Task: estimate the r2SCAN result for Mn$_{3}$Pd$_{5}$Sn$_{2}$ in R-3m (elements: metals).
Answer: E$_{form}$ of the lowest-energy stoichiometric antisite pair 0.34 eV

Q: What does HSE06 give for Mg$_{3}$SeS$_{2}$ in P-3m1?
A: The formation enthalpy is -1.52 eV per atom.

Task: estimate the r2SCAN+rVV10 result for Sc$_{3}$RuC$_{4}$ in Immm.
Answer: total magnetic moment per atom 0.00 μ_B/atom

Q: What does HSE06 give for Gd$_{2}$GeO$_{5}$ in P2$_{1}$/c?
A: The theoretical smallest direct band-gap energy E$_{g}$,dir is 5.63 eV.

Task: estimate the HSE06 result for K$_{3}$GaS$_{3}$ in P2$_{1}$/c.
Answer: volume 28.5 A^3/atom

Task: estimate the r2SCAN result for PtSn$_{11}$O$_{24}$ in Pmmm.
Answer: formation enthalpy -1.76 eV per atom

Q: What does r2SCAN give for Sr$_{2}$SnS$_{4}$ in Ama2?
A: The mass per unit volume is 3.66 g/cm^3, the formation energy ΔE$_{cp}$ relative to the most competing phases is 16 meV atom⁻¹ and the cohesion energy is 4.30 eV per atom.
Measurements on Sr2SnS4 (orthorhombic) find a density of 3.66 g/cm³ (calculated from larger X-ray cell).

Task: estimate the HSE06 result for ordered CuIn$_{0.5}$Ga$_{0.5}$Se$_{2}$ in I-4.
Answer: theoretical band gap E$_{g}$ 1.08 eV